Simulation summary

transition-state theory on rev-vdW-DF2//r2SCAN+rVV10 predicts that the reaction [C4H12NSi]* + Ru(PhEt)(Et-chd) → [C4H12NSi]Ru(PhEt)* + Et-chd (Ru(PhEt)(Et-chd) = (1-ethyl-1,4-cyclohexadiene)(ethylbenzene)ruthenium) at a full inhibitor layer of bis(dimethylamino)dimethylsilane (bound by SiMe2(NMe2)2 + H* → SiC4H12N* + C2H7N; 2.1 per nm²) on amorphous SiO2 surface bearing 4.1 OH groups per nm² (at a gas pressure of 10 Pa, in a 1.45 nm² simulation cell) (remark: not checked against measurements; a spectator ligand has slipped on or left its metal; from a constrained structure, not a true saddle; one patch of a glass that a learned potential made; the separated products may be too high; the slab has a lower form; the true top may be higher; with estimated vibrations) has a log10 of the net rate per site in s⁻¹, ignoring competing reactions (150 °C) of -37.7, a log10 of the net rate per site in s⁻¹, ignoring competing reactions (250 °C) of -30.9 and a log10 of the net rate per site in s⁻¹, ignoring competing reactions (350 °C) of -26.3.
transition-state theory on rev-vdW-DF2//r2SCAN+rVV10 predicts that the reaction Ru(dmbd)(CO)3 → Ru(dmbd)(CO)2* + CO* (Ru(dmbd)(CO)3 = tricarbonyl(2,3-dimethylbutadiene)ruthenium) at a full inhibitor layer of (dimethylamino)trimethylsilane (bound by SiMe3(NMe2) → SiC5H14N* + ½ H2; 1.9 per nm²) on bare Ru(0001) (1.57 nm² cell, gas at 10 Pa) (remark: not checked against measurements; from a constrained structure, not a true saddle; the inhibitors move aside, over an unknown barrier; the rate leaves out the wait in a deeper state, so may be far too fast; the top may be a constrained point on the way into the layer; with estimated vibrations) has a log10 of the net rate per site in s⁻¹, ignoring competing reactions (150 °C) of -15.7, a log10 of the net rate per site in s⁻¹, ignoring competing reactions (250 °C) of -13.2 and a log10 of the net rate per site in s⁻¹, ignoring competing reactions (350 °C) of -11.4.
transition-state theory on rev-vdW-DF2//r2SCAN+rVV10 predicts that the reaction MoCl5 → MoCl4* + Cl* (opening one of the surface's Si-N bonds) on a-Si3N4 surface at coverages of 4.3 nm⁻² for F and 4.3 nm⁻² for NH (at a gas pressure of 10 Pa, in a 1.16 nm² simulation cell) (remark: this method missed its lab check on sticking probabilities; its edge-sharing tetrahedra may be unusually reactive; one patch of a glass that a learned potential made; the product can fall back, so it assumes a further step that takes 1 s; the slab has a lower form; with estimated vibrations) has a log10 of the net rate per site in s⁻¹, ignoring competing reactions (150 °C) of -4.8, a log10 of the net rate per site in s⁻¹, ignoring competing reactions (250 °C) of -6.5, a log10 of the net rate per site in s⁻¹, ignoring competing reactions (350 °C) of -7.6 and a log10 of the net rate per site in s⁻¹, ignoring competing reactions (450 °C) of -8.5.
transition-state theory on r2SCAN+rVV10 gives the reaction MoCl5 → MoCl4* + Cl* at a full inhibitor layer of 3-hexyne (bound by hexyne → C6H9* + ½ H2; 3.4 per nm²) on clean (110) facet of W (at a gas pressure of 10 Pa, in a 1.48 nm² simulation cell) (remark: not checked against measurements; each molecule is taken to wait as the bound ion; from a constrained structure, not a true saddle; the adsorbed precursor is ionized, so this holds only at about one per cell; the inhibitors move aside, over an unknown barrier; the product can fall back, so it assumes a further step that takes 1 s; the top may be a constrained point on the way into the layer; with estimated vibrations) a log10 of the net rate per site in s⁻¹, ignoring competing reactions (250 °C) of -12.8, a log10 of the net rate per site in s⁻¹, ignoring competing reactions (400 °C) of -12.3 and a log10 of the net rate per site in s⁻¹, ignoring competing reactions (550 °C) of -12.6.